Calculated properties

We ran DFT-PBEsol on the (1 0 0) surface plane of Si$_{3}$CGe$_{2}$ (space group I$\bar{4}$m2, No. 119) (5.4 Å thick) and found that its mean distance to the nearest neighbour is 2.169 Å, its distance between the film's outermost nuclei is 4.720 Å and its shortest distance between two atoms is 1.876 Å. We ran DFT-PBEsol on the (10-10) surface of Ba2TiNbS6 (space group P-3m1) (5.8 Å film) and found that its mean distance to the nearest neighbour is 2.567 Å, its distance between the film's outermost nuclei is 3.922 Å and its shortest distance between two atoms is 2.406 Å. When the (100) surface of CrCS (space group Pmn21) (7.2 Å film) is calculated with DFT-PBEsol, the mean distance to the nearest neighbour is 1.778 Å and the shortest distance between two atoms is 1.700 Å. We ran DFT-PBEsol on the (1 0 0) surface plane of intermetallic TiAu$_{2}$ (space group I4/mmm, No. 139) (3.4 Å thick) and found that its mean distance to the nearest neighbour is 2.588 Å, its distance between the film's outermost nuclei is 1.847 Å and its shortest distance between two atoms is 2.588 Å.